First-principles data

We ran RPBE//rev-vdW-DF2 on loss of one Cl atom from adsorbed CH3Cl to the surface, forming CH3* and Cl*, on Si-terminated TiSi2 (C54) (111) (remark: not checked against measurements) and found that its surface reaction energy ΔE, each adsorbate in its own cell is -1.20 eV.
We ran RPBE//rev-vdW-DF2 on bond scission in SiH2I2* yielding SiH2I* + I* on hexagonal MoSi2(10-11) terminated by Si atoms (remark: not checked against measurements; the surface itself rearranges) and found that its surface reaction energy ΔE, each adsorbate in its own cell is -0.86 eV.
We ran r2SCAN+rVV10//rev-vdW-DF2 on the bond scission of adsorbed Zn(C2H5)F that gives Zn(C2H5)* and F* on ruthenium (0001) (remark: this method puts whole depositions too far uphill) and found that its surface reaction energy ΔE, each adsorbate in its own cell is 0.00 eV.
We ran optB88-vdW//rev-vdW-DF2 on Co–CH3C(O)CHC(CH2)O bond cleavage, Co(CH3C(O)CHC(CH2)O)* → Co* + CH3C(O)CHC(CH2)O*, on Co/Si-terminated CoSi (100) (remark: this method puts whole depositions too far uphill) and found that its surface reaction energy ΔE, each adsorbate in its own cell is 0.38 eV.
When the reaction Ir(cod)(Cp)* + O* → Ir(cod)* + cyclo[CH(O)CHCHCHCH]* on Ir(211) (cod: 1,5-cyclooctadiene) is calculated with rev-vdW-DF2 (remark: this method puts whole depositions too far uphill), the surface reaction energy ΔE, each adsorbate in its own cell is -2.81 eV.
When the reaction GeH3* → GeH* + H2(g) (elimination from an adsorbed fragment; the group's H leaves with one of its own H atoms) at two bonded surface atoms (Si-GeH3 and Si-H) on otherwise hydrogen-covered silicon (110) surface (1.25 nm² supercell) is calculated with r2SCAN+rVV10 (remark: not checked against measurements; the surface rearranged as it relaxed), the reaction energy with products at infinite separation is 1.39 eV, the ΔE(ads. products), pre-desorption reaction energy is 1.30 eV and the desorption energy of the volatile product is 0.09 eV.
We ran r2SCAN on r2SCAN+rVV10 geometries on the reaction B-N + HF → B-F + H-N of one molecule with one B-N bond in amorphous SiBCN with 8 at.% H (Si28B24N54C8H10 model) (lowest among the bonds of this kind examined) (remark: the same calculation in r2SCAN+rVV10 missed its lab check on reaction energies; the glass is a bond-switching model; this glass's gap and easiest reactions may be those of defects; the attacked bond doesn't fully break) and found that its reaction energy ΔE referenced to the isolated molecule and the bare glass, negative if favorable is -2.56 eV.
When dissociation of adsorbed Ti(CH3)2 into Ti(CH2)(CH3)* and H* on Al-terminated Al3Ti(110) is calculated with optB88-vdW//rev-vdW-DF2 (remark: this method puts whole depositions too far uphill), the surface reaction energy ΔE, each adsorbate in its own cell is 0.28 eV.
When the reaction BH3(g) → BH2* + H* (dissociative adsorption; BH2 goes to the Ge atom and H to the Si atom) at the two atoms of one dimer (bare Si and bare Ge) on 2×1-reconstructed Si(001), otherwise H-terminated (2.36 nm² supercell) is calculated with HSE06-D3(BJ)//r2SCAN+rVV10 (remark: not checked against measurements; other bonds change too), the reaction energy from separated reactants to product is -2.18 eV.
When the reaction Ru(tmm)(CO)3 → Ru(tmm)(CO)2* + CO (Ru(tmm)(CO)3 = tricarbonyl(trimethylenemethane)ruthenium) at a full inhibitor layer of acetic acid (bound by AcOH + OH* → C2H3O2* + H2O; 3.4 per nm²), less one molecule per cell, on a-WO3 with 4.1 OH/nm² (W native oxide model) (surface cell area 1.46 nm²) is calculated with HSE06-D3(BJ)//r2SCAN+rVV10 (remark: not checked against measurements; one patch of a glass that a learned potential made; the separated products may be too high), the overall reaction energy, separated reactants to separated products is 0.83 eV.
We ran rev-vdW-DF2 on SiHI3* → SiI3* + H* on the Si-terminated tetragonal WSi2(112) surface (remark: not checked against measurements; a pose with a barely broken bond is lower) and found that its surface reaction energy ΔE, each adsorbate in its own cell is -1.44 eV.
We ran HSE06-D3(BJ)//r2SCAN+rVV10 on the reaction N-H* + MoCl5 → N-MoCl4* + HCl on amorphous Si2N2O with 1.7 NH2, 3.4 OH and 3.4 NH per nm² (1.18 nm² cell) (remark: not checked against measurements; its edge-sharing tetrahedra may be unusually reactive; one patch of a glass that a learned potential made; the slab has a lower form) and found that its overall reaction energy, separated reactants to separated products is -0.59 eV.
When the reaction MoN(CO)* → MoN* + CO* on Mo(110) is calculated with optB88-vdW//rev-vdW-DF2 (remark: this method puts whole depositions too far uphill), the surface reaction energy ΔE, each adsorbate in its own cell is 0.60 eV.
We ran optB88-vdW//rev-vdW-DF2 on TiF* dissociation to Ti* and F* on γ-TiAl(110) with Al termination (remark: this method puts whole depositions too far uphill) and found that its surface reaction energy ΔE, each adsorbate in its own cell is 0.73 eV.
We ran optB88-vdW//r2SCAN+rVV10 on the reaction Ru(tmm)(CO)3 → Ru(tmm)(CO)2* + CO* (Ru(tmm)(CO)3 = tricarbonyl(trimethylenemethane)ruthenium) at a full inhibitor layer of benzenethiol (bound by PhSH → C6H5S* + ½ H2; 2.8 per nm²), less one molecule per cell, on bare TiN(100) surface (surface cell area 1.78 nm²) (remark: not checked against measurements) and found that its ΔE_r for forming the adsorbed products from the non-interacting reactants is -0.92 eV.
When the reaction O-H* + (O)2ZrCl2* → (O)3ZrCl* + HCl (later ligand exchange; following O-H* + ZrCl4 → O-ZrCl3* + HCl and then O-H* + O-ZrCl3* → (O)2ZrCl2* + HCl; the grafted Zr is bonded to two O and one OH of the surface) on a-SiO2 with 4.1 OH/nm² (1.45 nm² supercell) is calculated with ωB97M-V//r2SCAN+rVV10 (remark: not checked against measurements; one patch of a glass that a learned potential made), the reaction energy with products at infinite separation is 1.26 eV, the ΔE(ads. products), pre-desorption reaction energy is 0.75 eV and the desorption energy of the volatile product is 0.51 eV.